{"compound": "Sc2TiZnN", "space_group": "P4/mmm", "method": "r2SCAN", "density of states N(E) averaged over approximately E_F ± 0.2 eV [states/eV per atom]": 0.444}
{"compound": "HfPdSb", "space_group": "P-62m", "system": "(0001) biaxial strain, ε = +1%", "method": "BLYP", "density of states N(E) averaged over approximately E_F ± 0.2 eV [states/eV per atom]": 0.766}
{"compound": "CuBiSb", "space_group": "I4mm", "system": "same cell size and shape as CuInSb", "method": "rVV10", "density of states N(E) averaged over approximately E_F ± 0.2 eV [states/eV per atom]": 0.600}
{"compound": "ZrFeCo4", "space_group": "F-43m", "system": "(001) biaxial strain, ε = -1.2%", "method": "LDA", "density of states N(E) averaged over approximately E_F ± 0.2 eV [states/eV per atom]": 1.179, "spin polarisation in the vicinity of the Fermi level [%]": -51.74, "maximum atom-resolved spin moment [Bohr magnetons]": 2.701, "MAE per atom (> 0 for easy axis) [meV atom⁻¹]": 0.008, "magnetocrystalline anisotropy energy density (positive for an easy axis) [MJ/m³]": 0.109, "element-resolved orbital moment for the most magnetic element [Bohr magnetons]": 0.071}